Calculated properties

crystal & space group & method & remark & enthalpy of mixing ΔH_mix from the P2/m end members ZrPtS₄ and ZrSnS₄ [meV atom⁻¹] \\
\hline
Zr₂SnPtS₈ & C2/m & optB88-vdW & doubtful: it includes the strain energy of another functional's geometry & 1.063 \\